Calculated properties

20 nm of Si with 1×10²¹ cm⁻³ P on 1×10¹⁸ cm⁻³ B, after 0.007 s at 1250 °C / r2SCAN solubility by mass action in a pair-diffusion simulation / active surface doping concentration: 33.8 10¹⁹ cm⁻³
60 nm of Ge with 2×10¹⁹ cm⁻³ P on 1×10¹⁶ cm⁻³ Ga, after 30 s at 633 °C / r2SCAN solubilities by mass action, with pair-diffusion equations / active surface doping concentration: 1.93 10¹⁹ cm⁻³
60 nm Ge layer doped with 1×10²⁰ cm⁻³ As on a substrate doped with 1×10¹⁷ cm⁻³ Ga after annealing at 830 °C for 0.012 s / r2SCAN solubilities by mass action, with pair-diffusion equations / active surface doping concentration: 3.68 10¹⁹ cm⁻³